Re3B in Cmcm, +2% strain applied along the [010] axis; PET-OMat-S (machine-learned potential); energy relative to the unstrained cell 4.602 meV/atom; uniaxial stress, positive in tension 5.922 GPa
ordered Sn0.5Si0.5O2 in P2, +2.4% biaxial strain in (010), no Poisson relaxation; rigid-ion Morse (force field); energy relative to the unstrained cell 5.013 meV/atom; mean in-plane stress, positive in tension 1.948 GPa
In7Au4Sb in Amm2, +1.5% strain applied along the [010] axis; PET-OMAD-S (machine-learned potential); energy relative to the unstrained cell 0.543 meV/atom; uniaxial stress, positive in tension 0.518 GPa
Hg5Se2Te3 in C2, +3% biaxial strain in the (001) plane; Stillinger-Weber (force field); energy relative to the unstrained cell 10.28 meV/atom; mean in-plane stress, positive in tension 1.716 GPa
zinc-blende BP in F-43m, -3% biaxial strain in the (111) plane; PET-OMAD-S (machine-learned potential); energy relative to the unstrained cell 27.86 meV/atom; mean in-plane stress, positive in tension -13.51 GPa
HfTi3N2 in Pmn21, +2.4% biaxial strain in the (001) plane; PET-OMAD-S (machine-learned potential); energy relative to the unstrained cell 11.12 meV/atom; mean in-plane stress, positive in tension 6.353 GPa
ordered MoS0.5Se1.5, atomically thin sheet, uniaxial ΔL/L0 = +1% along the in-plane direction orthogonal to a shortest lattice vector; PBE+rVV10L; energy relative to the unstrained cell 1.018 meV/atom; uniaxial stress, positive in tension 1.090 N/m
ordered MoSe0.5Te1.5 in P3m1, -2% strain applied along the [0001] axis; DFT-LDA; energy relative to the unstrained cell 2.001 meV/atom; uniaxial stress, positive in tension -1.288 GPa